Calculated properties

At the r²SCAN level, Lu6Al2O (Fm-3m) shows a density of states N(E) averaged over approximately E$_{F}$ ± 0.2 eV of 0.794 states/eV per atom.
At the r²SCAN level, Y$_{2}$Fe$_{2}$CSi$_{2}$ (C2/m) (at 1.5 GPa) shows a density of states N(E) averaged over approximately E$_{F}$ ± 0.2 eV of 0.429 states/eV per atom.
At the OFR2 level, ZnSnBi$_{2}$ (R3m) shows a density of states N(E) averaged over approximately E$_{F}$ ± 0.2 eV of 0.142 states/eV per atom.
According to MS1, HfAu4 (I4/m) has a density of states N(E) averaged over approximately E$_{F}$ ± 0.2 eV of 0.230 states/eV per atom.
At the HSE level, TaAl (Cmmm) shows a density of states N(E) averaged over approximately E$_{F}$ ± 0.2 eV of 0.289 states/eV per atom and an average electron speed at the Fermi level of 7.307 10⁵ m/s.
According to r²SCAN, Ta2Mo5 (I4/mmm) has a density of states N(E) averaged over approximately E$_{F}$ ± 0.2 eV of 0.520 states/eV per atom.
At the r²SCAN+D3(BJ)+SOC level, TaMo$_{7}$ (P4/mmm) (remark: doubtful) shows a density of states N(E) averaged over approximately E$_{F}$ ± 0.2 eV of 0.464 states/eV per atom.
According to WC, BaFe$_{2}$PAs (I4mm) (+1.5% uniaxial strain along [100], other dimensions held) has a density of states N(E) averaged over approximately E$_{F}$ ± 0.2 eV of 0.583 states/eV per atom.